Computed values

According to r2SCAN meta-GGA, NbMoWSe6 in Cm, monoclinic (remark: doubtful: it includes the strain energy of another functional's geometry) has an energy of formation of -0.77 eV per atom.
According to MS2, Hf2N2Se in Immm, orthorhombic (remark: doubtful: it includes the strain energy of another functional's geometry) has an energy of formation of -1.71 eV per atom.